Computed values

With PBEsol ΔSCF on r²SCAN+rVV10 geometries, we obtain for an O atom (in C5O5W; bonded to C, and to Ti of the surface; one of 4 alike) of the adsorbed product of the step W(CO)6 → W(CO)5* + CO* on clean TiN(100) slab (coverage 0.86 per nm²) (remark: its lab check passed, but had no case like this; the program warned about the relaxation's electronic state; the product may have lower forms) an O 1s core-level binding energy (CLBE, Fermi-level reference, aligned to one measured peak) of 532.87 eV.
Calculations on a Hf atom (bonded to 1 N at 2.05 Å and 6 O at 2.05 to 2.51 Å; 0.3 Å into the amorphous SiO2 from the SiO2/HfO2 interface nearest the channel's lower face) in a stack of film of HfO2 on nitrided-SiO2/Si(001) with hybrid DFT (HSE06) (remark: one small model of the interface) yield a q_IAO(Hf) in the ground state of 1.53 e.
With DFT (r2SCAN), we obtain for an Al atom (bonded to 5 O at 1.90 to 1.97 Å and 1 F at 1.91 Å; bonded to the added F; 4.0 Å into the amorphous Al2O3 from the electrode's outer plane) at F on O's site (2.1 Å into the amorphous Al2O3 from the electrode's outer plane) in a stack of amorphous Al2O3 between TaN(001) electrodes with 4.8 more O per nm² (remark: one small model of the interface; the stack has a lower, rebuilt form) a ground-state Bader charge of Al of 2.60 e and a change in the atom's electron count on creating its core hole, for bands within about 1 eV of the Fermi level of 0.00.
With DFT (r2SCAN), we obtain for In solute at the Σ13 (431)/[-111] symmetrical tilt grain boundary of fcc Cu (most stable site, one solute atom per 0.98 nm²) a smallest In-Cu spacing around the In solute of 2.62 Å, an In solute charge from Bader analysis of 0.48 e and a volume of the Voronoi polyhedron around the In solute of 15.0 Å^3.
With r²SCAN molecular dynamics, we obtain for one impact of a neutral 50 eV Ar atom on p(2×2)-reconstructed clean Si(100) with buckled dimers (incident at 55° from the normal, on a line that passes 0.80 Å from Si at the top and 1.31 Å from Si 1.4 Å below the top, slab at 0 K, depths below the host's highest atom, negative above it) (remark: one trajectory, not a mean) a potential energy gain after 490.4 fs of 9.38 eV.
With hybrid DFT (HSE06), we obtain for an Au-for-Si substitution in zinc blende SiGe (#216) (an ordered alloy, charge 0, spin 1/2, about Cs symmetry) (remark: not the lowest state that a search found; the ground state is unsure; sensitive to the k-mesh) a spin population summed over all Au atoms of 0.17 electrons, a spin population summed over all Ge atoms of 0.57 electrons and a spin population summed over all Si atoms of 0.27 electrons.
With r²SCAN+rVV10, we obtain for the band of the symmetric Rh-C stretch of CH bonded to two C and Rh (mixed with the skeletal bend at CH bonded to two C and Rh; 2 modes per cell) at the reacting site before the step C5H5* + H* → CpH (earlier: CpH dissociates at a bond to H) on uncovered (111) face of rhodium (1.0 nm² cell) a mean length of the bonds involved in the stretch of 2.186 Å, an interatomic force constant along the bond axis, from the Cartesian Hessian of 3.4 eV/Å² and a weight of the assigned motion in the band of 52 %.
With RPBE//rev-vdW-DF2, we obtain for the F-transfer step from adsorbed BHF to the Ir(100) surface, BHF* → BH* + F* a forward activation barrier from the adsorbed reactant of 0.85 eV.
With DFT (r2SCAN), we obtain for wurtzite GaN with Mg on 16.7% of the cation sites and Ta on 8.33% of the cation sites (stress-free, one quasi-random Ga36Mg8Ta4N48 cell, uniform polarization reversal through the layered hexagonal structure) (remark: the same calculation in r2SCAN+rVV10 missed its lab check; real films switch at far lower fields) an intrinsic E_c from the steepest slope of the path (forward) of 33.5 MV/cm and an E_c (intrinsic, max. path slope, backward) of 31.7 MV/cm.
Calculations on a Cu-for-Hf substitution in o-hafnium(IV) oxide (#29) with DD-RSH-CAM (remark: this charge state isn't settled) yield a nearest-neighbour Cu–O distance, charge state +4 of 1.77 Å, an off-center distance of the Cu dopant, charge state +4 of 1.08 Å, a nearest-neighbour Cu–O distance, charge state +3 of 1.85 Å and an off-center distance of the Cu dopant, charge state +3 of 0.97 Å.
Calculations on a Na-for-In substitution in InAl3P4 (#215) (an ordered alloy) with DFT (r2SCAN) yield a nearest-neighbour Na–P distance, charge state 0 of 2.63 Å, an off-center distance of the Na dopant, charge state 0 of 0.09 Å, a nearest-neighbour Na–P distance, charge state -1 of 2.62 Å, an off-center distance of the Na dopant, charge state -1 of 0.01 Å, a nearest-neighbour Na–P distance, charge state -2 of 2.59 Å and an off-center distance of the Na dopant, charge state -2 of 0.02 Å.
With r²SCAN ΔSCF on r²SCAN+rVV10 geometries, we obtain for an F atom (bonded to W; F-W 1.85 Å) of intact adsorbed WF6 on ZrO2(-111) (monoclinic, clean surface) (coverage 0.75 per nm²) (remark: its lab check passed, but had no case like this; at best metastable, as a reacted form is lower; less sure, as electrons probably drifted into a level that the hole pulls down) an E_B(F 1s) (adsorbate-free surface E_vac = 0, calibrated to one experimental line) of 690.57 eV.
With HSE06-D3(BJ)//r²SCAN+rVV10, we obtain for the reaction Zr(CH3COO)* + 3 F* → Zr vacancy + ZrF3(CH3COO)(g) at a top Zr atom (originally bonded to 6 F) on beta-ZrF4 (100) (1.54 nm² cell) (remark: not checked against measurements) an etch product desorption energy of 3.90 eV.
With r²SCAN+rVV10, we obtain for a single Sn adatom at a close-packed step of W(110) (remark: this method missed its lab check on barriers; the slab's magnetism may be an artefact) an upper-terrace diffusion barrier (hopping) of 0.491 eV, a step-edge diffusion barrier (hopping along the step's foot) of 0.419 eV, an E_hop for descent over the step (from the upper edge) of 0.760 eV and an Ehrlich–Schwoebel barrier for hopping (step-descent saddle energy minus terrace saddle energy) of 0.499 eV.
Calculations on a Ni-for-B substitution in TaB2 (tantalum diboride) (#191) with optB86b-vdW on r²SCAN geometries (remark: not checked against measurements) yield a Ni impurity formation energy, referenced to bulk Ni and bulk B of -0.51 eV.
Calculations on an O atom (bonded to 1 In and 3 Zn; 3.10 Å from the defect) at an O vacancy holding one H (charge -1; as H on metal; the missing O was bonded to 2 In and 2 Zn; nearest metals Zn at 1.9 Å, In at 2.1 Å, Zn at 2.4 Å, In at 2.5 Å and Zn at 2.9 Å) in amorphous InZnO_x (In/Zn = 1/2) with DFT (r2SCAN) (remark: such values missed their lab check; a learned potential made the glass; it may ionize in a larger cell; metals trap two of the electrons, and in HSE06 such forms are almost never as stable as charge +1; includes a lasting rearrangement of the glass) yield a ¹⁷O quadrupolar coupling constant C_Q of 3.39 MHz and a η_Q of 0.15.
Calculations on an O atom (neighbours Zn at 1.99 Å (which has 4 O), In at 2.09 Å (4 O), In at 2.18 Å (5 O), In at 2.30 Å (5 O); 2.65 Å from the defect) at an O vacancy holding one H (charge +1; as H on metal; the missing O was bonded to 4 In; nearest metals In at 1.9 Å, In at 2.4 Å, In at 2.4 Å, In at 2.8 Å and Zn at 3.5 Å) in amorphous In-Zn oxide (In:Zn = 2:1) with LAK on r²SCAN geometries (remark: such values missed their lab check; a learned potential made the glass) yield a ¹⁷O quadrupolar coupling constant C_Q of -2.03 MHz and a η_Q of 0.62.
With DFT (r2SCAN), we obtain for a Rh-for-Mg substitution in MgZn3Se4 (#215) (an ordered alloy) a nearest-neighbour Rh–Se distance, charge state +2 of 2.41 Å, an off-center distance of the Rh dopant, charge state +2 of 0.09 Å, a nearest-neighbour Rh–Se distance, charge state +1 of 2.46 Å, an off-center distance of the Rh dopant, charge state +1 of 0.01 Å, a nearest-neighbour Rh–Se distance, charge state 0 of 2.52 Å and an off-center distance of the Rh dopant, charge state 0 of 0.00 Å.
Calculations on a Si atom (bonded to 2 H and 2 I, and to O of the surface) of intact adsorbed SiH2I2 on hydroxylated wurtzite ZnO(0001) with a bridging OH density of 5.6 × 10¹⁴ cm⁻² (coverage 0.92 per nm²) with r²SCAN ΔSCF on r²SCAN+rVV10 geometries (remark: not checked against measurements; the slab has an unscreened polarization field; at best metastable, as a reacted form is lower; a bond of the surface opens) yield a Si 2p3/2 CLS (reference: Si bonded to 2 H and 2 I in SiH2I2 gas) of -3.30 eV, an initial-state Si 2p3/2 binding-energy shift vs. Si bound to 2 H and 2 I in SiH2I2(g) of -2.05 eV and a final-state (relaxation) contribution to the Si 2p3/2 binding-energy shift vs Si bound to 2 H and 2 I in gaseous SiH2I2 of -1.25 eV.
With ωB97M-V/SMD//B3LYP-D4, we obtain for intermediate 2 of the aqueous Si(OH)3-OSi(OH)3 + HF reaction (Si-O bond breaking, cluster model of SiO2) (1 further explicit water, etchant at 1 mol/L, associative path; at this point: adduct) a bond order (Wiberg) of the Si–O linkage to the departing fragment of 0.66, an IAO-derived charge of the silicon center of 1.94 e, a net atomic charge of the leaving O from IAO population analysis of -1.03 e and a Si-F WBO (newly formed bond) of 0.52.
With PBEsol at r²SCAN's lattice, we obtain for an O monovacancy adjacent to a Si-for-Al substitution in theta-aluminum(III) oxide (#12) (charge +1, at a 3-fold site of O, C1 symmetry, atom: the defect's Si, with 3 O as neighbours) an Einstein frequency along the stiffest axis (all other atoms fixed) of 552 1/cm.
Calculations on the reaction N-SiH2(NHtBu)* + NH2 → N-SiH(NHtBu)* + NH3 (hydrogen abstraction by a radical; following N-H* + SiH2(NHtBu)2 → N-SiH2(NHtBu)* + tBuNH2; the grafted Si is bonded to one NH of the surface) on β-Si3N4(0001) terminated with 6.0 NH2 and 6.0 NH groups per nm² (1.50 nm² cell) with HSE06-D3(BJ)//r²SCAN+rVV10 (remark: not checked against measurements) yield an energy of the separated products relative to the separated reactants of -0.86 eV, an energy of the separated products relative to the separated reactants for the best site identified of -0.94 eV, an E(adsorbed products before desorption) − E(separated reactants) of -1.15 eV and a volatile by-product desorption energy of 0.29 eV.
Calculations on Ag on Mg's site in MgAl2O4 spinel (Fd-3m) with DD-RSH-CAM (remark: a further charge may be stable; this method missed its lab check) yield a maximum stable charge state of 2 e and a minimum stable charge q_min of -1 e.
With rev-vdW-DF2, we obtain for an ordered monolayer of the thiol C6H6S (R-SH → RS* + H*, R = phenyl, H* on a surface anion) on unmodified AlN (10-10) surface (2.59 molecules per nm², 2 per cell) (remark: this kind of calculation missed its lab check) a monolayer thickness d between the uppermost atoms of the uncoated substrate and of the molecules, neglecting H of 3.7 Å.
With RPBE, we obtain for Ni on the Sc sublattice at the Σ5 (310)[001] symmetric tilt GB of Cu3Au-type Al3Sc (one solute atom per 1.06 nm²) (remark: not checked against measurements) a Δ(2γ_int) per solute atom in the Rice-Wang model, solute in the as-cleaved position (negative = embrittling) of 0.64 eV.
Calculations on an isolated Ta adatom on Au(111) under 1.5% biaxial compressive strain with transition-state theory on RPBE (remark: not checked against measurements; a lower route may have been missed; a lower site may have been missed; the adatom is metastable, as it's lower once it enters or rearranges the surface; the prefactor is assumed, and may be tenfold off; only a scale, as the barrier is under 3 kT) yield a rate constant k_ex(25 °C) per path for exchange with a surface atom of 2.1e+12 s⁻¹, a rate constant k_ex(100 °C) per path for exchange with a surface atom of 3.3e+12 s⁻¹, a rate constant k_ex(250 °C) per path for exchange with a surface atom of 5.9e+12 s⁻¹ and a rate constant k_ex(400 °C) per path for exchange with a surface atom of 8.7e+12 s⁻¹.
Calculations on an O vacancy with 2 N in place of 2 O beside it near the interface of amorphous ZrO2 on amorphous Al2O3 (0.1 Å into the amorphous Al2O3 from interface 1) with hybrid DFT (HSE06) (remark: one site in one model; involves a charge at which two N have bonded as N2 or its anion; this method missed its lab check) yield an isotropic part of the 14N hyperfine tensor at the atom with the largest spin, charge state +5 of 14.6 MHz.
Calculations on WCl adsorbed on Si-terminated tetragonal WSi2(112) precovered with 14.5 O per nm² (1.24 nm² cell) with rev-vdW-DF2 (remark: this method missed its lab check on clean surfaces; the surface itself rearranges; the layer rearranges into a higher form than its reference, and a lower one may exist; the layer has a lower arrangement that the search missed; may include a further rebuilding of the surface) yield a formation energy w.r.t. W(s) + HCl(g) + H2(g) of 0.21 eV and a shift in adsorption energy vs. the clean surface (positive if weaker) of 1.25 eV.
Calculations on Si2H6 adsorbed on Si-terminated CoSi2(111) precovered with 3.4 (EtCp) per nm² (1.49 nm² cell) with optB88-vdW//rev-vdW-DF2 (remark: the same calculation in rev-vdW-DF2 missed its lab check on clean surfaces; the layer has a lower arrangement that the search missed) yield a surface binding energy of the adsorbate, E_b (negative if bound) of -0.51 eV.
With LAK on r²SCAN geometries, we obtain for a Zn atom (bonded to 4 O at 1.90 to 2.07 Å) in amorphous In-Ga-Zn-O (In:Ga:Zn = 1:1:2) (defect-free, quenched sample 8) (remark: such values missed their lab check; a learned potential made the glass) a zinc-67 quadrupolar coupling C_Q of 24.0 MHz.
With r²SCAN+rVV10//rev-vdW-DF2, we obtain for Ti(CH3)Cl3(ads) → Ti(CH3)Cl2(ads) + Cl(ads) on TiSi2(111) (C54 phase, Si termination, Ti precoverage 17.6 nm⁻²) (1.36 nm² cell) (remark: the same calculation in rev-vdW-DF2 missed its lab check on clean surfaces' barriers; the program warned about an electronic state; it may split as it lands) a forward activation barrier from the adsorbed reactant of 0.26 eV.
With harmonic transition-state theory on RPBE//rev-vdW-DF2, we obtain for the reaction Ru(C6H6)(tmm)* → Ru(C6H6)* + tmm* on Ru(0001) precovered with 10.1 O per nm² (1.59 nm² cell, tmm: trimethylenemethane) (remark: the path may rise further; only an estimate, as no saddle converged; may be too fast, as any rise to the separated fragments isn't counted) a log10 of the reactive sticking probability at 300 °C, assuming no blocking by the layer of -15.2.